First-principles data

- Cu5Al in C2/m, (100) facet, 6.3 Å slab: PBE ⟨dNN⟩ 2.564 Å, film thickness (nucleus to nucleus) 4.182 Å, minimum atomic pair distance r_min 2.563 Å
- BiSbSTe2 in R3m, sheet, 1 layer: PBE+D3(BJ) ⟨dNN⟩ 2.925 Å, distance between the outermost atomic planes 7.253 Å, a-axis length 4.168 Å
- α-SnO, 2D sheet, 3-layer: PBE+D3(BJ) ⟨dNN⟩ 2.243 Å, distance between the outermost atomic planes 11.93 Å, mean layer spacing 4.793 Å
- SbGaSe2Te in R3m, 2D sheet, 2-layer: PBE+D3(BJ) ⟨dNN⟩ 2.759 Å, distance between the outermost atomic planes 16.08 Å, mean layer spacing 9.462 Å
- PbSi3CGe3 in Cm, (010) facet, 7.7 Å slab: PBEsol ⟨dNN⟩ 2.158 Å, film thickness (nucleus to nucleus) 5.982 Å, minimum atomic pair distance r_min 1.820 Å
- CoNiSi2 in Pmc21, (010) facet, 5.8 Å slab: PBE ⟨dNN⟩ 2.232 Å, film thickness (nucleus to nucleus) 4.846 Å, minimum atomic pair distance r_min 2.202 Å
- fcc La in Fm-3m, (001) surface, 10.3 Å film: r2SCAN ⟨dNN⟩ 3.635 Å, film thickness (nucleus to nucleus) 7.582 Å, minimum atomic pair distance r_min 3.635 Å
- Ge3SSeTe in Cm, (010) facet, 8.0 Å slab: PBE ⟨dNN⟩ 2.537 Å, film thickness (nucleus to nucleus) 6.442 Å
- NbS in P-6m2, (11-20) surface, 6.5 Å film: r2SCAN ⟨dNN⟩ 2.460 Å, film thickness (nucleus to nucleus) 5.230 Å, minimum atomic pair distance r_min 2.411 Å
- Li2CuO2 in Immm, (010) facet, 7.4 Å slab: PBE ⟨dNN⟩ 1.916 Å, film thickness (nucleus to nucleus) 5.658 Å, minimum atomic pair distance r_min 1.852 Å
- LaTe3 in Cmcm, 2D sheet, 1 monolayer: PBE+D3(BJ) ⟨dNN⟩ 3.171 Å, distance between the outermost atomic planes 9.434 Å, a-axis length 4.390 Å
- In4Se3S in C2/m, 2D sheet, 1 monolayer: PBE+D3(BJ) ⟨dNN⟩ 2.610 Å, distance between the outermost atomic planes 5.429 Å, a-axis length 3.975 Å, cell length b 6.879 Å
- NiCu in Pm-3m, (110) surface, 8.0 Å film: PBE ⟨dNN⟩ 2.452 Å, film thickness (nucleus to nucleus) 6.459 Å, minimum atomic pair distance r_min 2.447 Å
- IrPtGe2 in Pmn21, (100) surface, 7.4 Å film: r2SCAN ⟨dNN⟩ 2.435 Å, film thickness (nucleus to nucleus) 5.735 Å, minimum atomic pair distance r_min 2.408 Å
- B1 AlN, (001) facet, 4.0 Å slab: PBEsol ⟨dNN⟩ 2.024 Å, film thickness (nucleus to nucleus) 2.121 Å, minimum atomic pair distance r_min 2.024 Å
- MgCd3S2Se2 in Cm, (010) facet, 8.4 Å slab: PBEsol ⟨dNN⟩ 2.481 Å, film thickness (nucleus to nucleus) 6.917 Å, minimum atomic pair distance r_min 2.380 Å
- CaF2-type CoSi2, (111) facet, 15.5 Å slab: PBE ⟨dNN⟩ 2.314 Å, film thickness (nucleus to nucleus) 13.77 Å, minimum atomic pair distance r_min 2.294 Å
- Y2GaSn2As in Amm2, (010) facet, 4.4 Å slab: PBE ⟨dNN⟩ 2.878 Å, film thickness (nucleus to nucleus) 2.777 Å, minimum atomic pair distance r_min 2.845 Å
- RbTiPBr2 in P-6m2, (11-20) facet, 8.4 Å slab: PBEsol ⟨dNN⟩ 2.632 Å, film thickness (nucleus to nucleus) 8.225 Å, minimum atomic pair distance r_min 2.221 Å
- SiC in P63/mmc, (10-10) facet, 9.9 Å slab: PBE ⟨dNN⟩ 2.005 Å, film thickness (nucleus to nucleus) 8.926 Å, minimum atomic pair distance r_min 1.970 Å
- Ga2SeS in R3m, 2D sheet, 1 monolayer: PBE+D3(BJ) ⟨dNN⟩ 2.410 Å, distance between the outermost atomic planes 4.726 Å, a-axis length 3.679 Å
- TlGaSeTe in R3m, 2D sheet, 1 monolayer: PBE+D3(BJ) ⟨dNN⟩ 2.660 Å, distance between the outermost atomic planes 5.322 Å, a-axis length 4.067 Å
- InAlN2 in Pna21, (010) surface, 13.3 Å film: PBEsol ⟨dNN⟩ 1.928 Å, film thickness (nucleus to nucleus) 11.91 Å, minimum atomic pair distance r_min 1.790 Å
- ZrMo2N3 in Cmc21, (010) facet, 15.0 Å slab: r2SCAN ⟨dNN⟩ 2.154 Å, film thickness (nucleus to nucleus) 13.76 Å, minimum atomic pair distance r_min 2.097 Å
- B2 YAu in Pm-3m, (110) surface, 7.6 Å film: PBE ⟨dNN⟩ 3.039 Å, film thickness (nucleus to nucleus) 5.061 Å, minimum atomic pair distance r_min 2.972 Å
- Cs2PdPt2Se4 in Fmmm, (110) facet, 5.7 Å slab: r2SCAN ⟨dNN⟩ 2.658 Å, minimum atomic pair distance r_min 2.329 Å
- MgGeN2 in P3m1, (11-20) facet, 4.8 Å slab: PBEsol ⟨dNN⟩ 1.860 Å, film thickness (nucleus to nucleus) 3.534 Å, minimum atomic pair distance r_min 1.752 Å
- ferroelectric LiTaO3 in R3c, (11-20) surface, 10.3 Å film: PBEsol ⟨dNN⟩ 1.897 Å, film thickness (nucleus to nucleus) 9.679 Å, minimum atomic pair distance r_min 1.794 Å
- B3 MgO, (110) facet, 11.4 Å slab: r2SCAN ⟨dNN⟩ 1.934 Å, film thickness (nucleus to nucleus) 9.567 Å, minimum atomic pair distance r_min 1.868 Å
- Ga4TeSe3, sheet: PBEsol ⟨dNN⟩ 2.468 Å, distance between the outermost atomic planes 4.955 Å, a-axis length 3.829 Å, cell length b 6.604 Å, average distance between Te and its 3 nearest neighbours 2.623 Å, average distance between Se and its 3 nearest neighbours 2.476 Å
- Mg3ZnO4 in R-3m, (11-20) facet, 7.6 Å slab: PBE ⟨dNN⟩ 2.050 Å, film thickness (nucleus to nucleus) 5.985 Å, minimum atomic pair distance r_min 1.991 Å
- Al5PAs3Sb in R3m, (11-20) facet, 4.0 Å slab: r2SCAN ⟨dNN⟩ 2.385 Å, film thickness (nucleus to nucleus) 3.026 Å, minimum atomic pair distance r_min 2.288 Å